Simulation summary

## reaction Rh(CH3CH(CH2)CH3)Cl2* → Rh(CH3C(CH2)CH3)Cl2* + H* on Al/Rh-terminated RhAl(110)
harmonic transition-state theory on optB88-vdW//rev-vdW-DF2 results
remark: the same calculation in rev-vdW-DF2 missed its lab check on barriers; the saddle is mainly another motion than the bond's breaking; further bonds break past the saddle
log10 of the forward rate constant in s⁻¹ (200 °C): 10.4
log10 of the forward rate constant in s⁻¹ (300 °C): 10.8
log10 of the forward rate constant in s⁻¹ (400 °C): 11.1
log10 of the backward rate constant in s⁻¹ (300 °C, per site at unit coverages): 6.4

## elementary step AlH3* → AlH2* + H* at the Al/Co-terminated (110) surface of CoAl
harmonic transition-state theory on r2SCAN+rVV10//rev-vdW-DF2 results
remark: the same calculation in rev-vdW-DF2 missed its lab check on barriers; the slab's lower magnetic state isn't used
log10 of the forward rate constant in s⁻¹ (200 °C): 13.0
log10 of the forward rate constant in s⁻¹ (300 °C): 13.1
log10 of the forward rate constant in s⁻¹ (400 °C): 13.1
log10 of the backward rate constant in s⁻¹ (300 °C, per site at unit coverages): 11.9
log10 of the reaction probability per collision from the gas (300 °C): 0.0